First-principles data

Compound & System & Theory & Remark & Silicon 2p3/2 ionisation energy referred to the adsorbate-free surface's vacuum level after calibration against a single measured line [eV] & ΔBE(Si 2p3/2) vs. the substrate peak [eV] \\
\hline
dried a-SiO2 with strained, exposed Si atoms and 1.4 free OH groups per nm² & surface Si atom (bonded to 4 O, and to O of the adsorbate; 1.5 Å below the adsorbate-free surface's top heavy atom) beside intact adsorbed SiMe3(OEt), coverage 0.69 per nm² & HSE06 ΔSCF on r²SCAN+rVV10 geometries & its lab check passed, but had no case like this; one small patch, and a learned potential made the glass; the surface is metastable, as it has a lower form & 109.40 & 0.55 \\